First-principles data

According to rev-vdW-DF2, splitting of chemisorbed SiClF into adsorbed SiCl and a fluorine adatom on Si-terminated NbSi2(10-12) (remark: not checked against measurements) has a ΔEr (each adsorbed species calculated separately) of -0.39 eV.
At the B2GP-PLYP-D3(BJ)//ωB97X-D3(BJ) level, the gas-phase dissociative ionization e⁻ + NbO → Nb⁺ + O + 2 e⁻ (remark: not checked against measurements; an atom's spin-orbit lowering may be too small) shows an Eth (thermochemical, 0 K) of 14.46 eV.